HfZrNi2P2 (space group P-3m1) / r2SCAN meta-GGA / magnetic moment per atom 0.00 μ_B/atom
LaCo3 (space group R-3m) / r2SCAN meta-GGA / magnetic moment per atom 0.96 μ_B/atom